{"compound": "antiperovskite Nd3SnN (100)", "method": "r2SCAN", "remark": "on the Nd2N side of (100), N next to Nd, H to N", "adsorption energy ΔE_ads of NH3 dissociated into neighboring fragments, calculated with r2SCAN [eV]": -0.53}